Calculated properties

Q: What does WC give for CuZnO2 in No. 129?
A: The density of states within about 0.2 eV of the Fermi level is 0.305 states/eV per atom.

Q: What does LDA give for SnTiO2S in No. 123?
A: The density of states within about 0.2 eV of the Fermi level is 0.099 states/eV per atom.

Q: What does PBEsol give for Fe4Co3Ni in No. 229?
A: The density of states within about 0.2 eV of the Fermi level is 1.073 states/eV per atom, the spin polarisation near the Fermi level is -70.89 %, the shear modulus (Hill average) is 64.92 GPa, the Young's modulus (Hill average) is 177.3 GPa, the elastic constant C11 is 243.7 GPa and the elastic constant C12 is 209.0 GPa.

Task: estimate the PBE result for PtNiS2 in No. 47 ((001) plane strained biaxially by -3%).
Answer: density of states within about 0.2 eV of the Fermi level 0.246 states/eV per atom, energy relative to the unstrained cell 15.22 meV/atom and mean in-plane stress, positive in tension -4.612 GPa

Q: What does LDA+U give for Sr2TiNbO6 in No. 123 (uniaxial strain ∥ [110]: +2.4%, transverse dimensions constant)?
A: The density of states within about 0.2 eV of the Fermi level is 0.203 states/eV per atom.

Task: estimate the r2SCAN result for HfNb2CN2 in P3m1.
Answer: density of states within about 0.2 eV of the Fermi level 0.394 states/eV per atom

Task: estimate the r²SCAN+rVV10 result for Ta5W3 in No. 229.
Answer: density of states within about 0.2 eV of the Fermi level 0.901 states/eV per atom

Task: estimate the PBEsol result for Al5N2P2As in I-4m2.
Answer: density of states within about 0.2 eV of the Fermi level 0.062 states/eV per atom

Task: estimate the revPBE result for MoReS3Te in No. 156.
Answer: density of states within about 0.2 eV of the Fermi level 0.360 states/eV per atom

Task: estimate the PBEsol result for Mg in No. 229.
Answer: density of states within about 0.2 eV of the Fermi level 0.430 states/eV per atom

Task: estimate the LDA result for PtMoSe4 in P3m1 (remark: doubtful).
Answer: density of states within about 0.2 eV of the Fermi level 0.233 states/eV per atom

Q: What does PBE give for NiSbS3 in No. 12?
A: The density of states within about 0.2 eV of the Fermi level is 0.464 states/eV per atom.